Simulation summary

AuCuGe2La (F222); vdW-DF-C09; electronic DOS in a window of about ±0.4 eV centered on the Fermi energy 0.271 states/eV per atom
Ba3Lu2O7 (I4/mmm); r²SCAN+D3(BJ)-ATM; electronic DOS in a window of about ±0.4 eV centered on the Fermi energy 0.849 states/eV per atom
tetragonal FeZr2; AM05; electronic DOS in a window of about ±0.4 eV centered on the Fermi energy 1.101 states/eV per atom
Pt4Pd6LiNi (I4/mmm); BEEF-vdW; electronic DOS in a window of about ±0.4 eV centered on the Fermi energy 1.395 states/eV per atom; spin polarization near the Fermi level -18.43 %; largest on-site spin moment 0.903 Bohr magnetons
GaIn3N3Sb (Cm); HSE06 (remark: doubtful); electronic DOS in a window of about ±0.4 eV centered on the Fermi energy 0.141 states/eV per atom
NiRuSi2Sr (F222); rSCAN; electronic DOS in a window of about ±0.4 eV centered on the Fermi energy 0.394 states/eV per atom
ordered TiSe1.25Te0.75 (P3m1), on the lattice of Mo4Se5Te3; r²SCAN+rVV10; electronic DOS in a window of about ±0.4 eV centered on the Fermi energy 0.632 states/eV per atom
Sr2Ir2SnSi (P4mm); mBEEF (remark: doubtful: it relaxed to a cell whose proportions differ from the given one's by over 8%); electronic DOS in a window of about ±0.4 eV centered on the Fermi energy 0.497 states/eV per atom
Au6Bi2In3Sb (P1); optB88-vdW; electronic DOS in a window of about ±0.4 eV centered on the Fermi energy 0.380 states/eV per atom
LuPd2Ag (C2/m); HSE12s; electronic DOS in a window of about ±0.4 eV centered on the Fermi energy 0.261 states/eV per atom
CSn7 (P-43m); AM05+SOC; electronic DOS in a window of about ±0.4 eV centered on the Fermi energy 0.361 states/eV per atom; mixing enthalpy (reference states: C and Sn, both in space group Fd-3m) 406.9 meV atom⁻¹
IrPt10Rh (C2/m), +3% biaxial strain in the (001) plane; v2-sregTM; electronic DOS in a window of about ±0.4 eV centered on the Fermi energy 1.527 states/eV per atom